monoclinic ordered Mg0.5Cd0.25Zn0.25S [Cm, monoclinic] | HSE06 hybrid DFT | electron effective mass 0.23 m₀
In2AlGaS6 [P1] | PBEsol+D3(BJ) | electron effective mass 0.23 m₀
rhombohedral IrKS2 [R-3m, rhombohedral] | WC | electron effective mass 0.38 m₀
monoclinic MgAs2O4 [C2/m, monoclinic] | DFT (PBEsol) (remark: doubtful) | electron effective mass 0.62 m₀
orthorhombic Ga3Sc4N7 [Immm, orthorhombic] | DFT (PBEsol) | electron effective mass 0.40 m₀
monoclinic BiBaSe3 [C2/m, monoclinic] | DFT (PBEsol) | electron effective mass 0.17 m₀
rhombohedral ZnY2GeO6 [R-3, rhombohedral] | MS1 | electron effective mass 0.48 m₀
monoclinic ordered Ba0.25Sr0.5Ca0.25Se0.5S0.5 [P2/m, monoclinic] | AM05 (remark: doubtful) | electron effective mass 0.40 m₀
BaSrAuSb [F-43m] | TM | electron effective mass 0.16 m₀
CaZn3O4 [P-43m] | r2SCAN meta-GGA | electron effective mass 0.27 m₀
CaTl2GeSe4 [I-42m] | r2SCAN meta-GGA | electron effective mass 0.61 m₀
orthorhombic ordered Li0.5Na0.5NbS3 [Pmm2, orthorhombic] | vdW-DF3-opt2 (remark: doubtful: the gap is so narrow that the bands may be inverted) | electron effective mass 0.26 m₀